## LiGeBiTe3 (P3m1)
PBEsol results
lowest zone-center optical phonon frequency (negative if imaginary): 53.92 cm⁻¹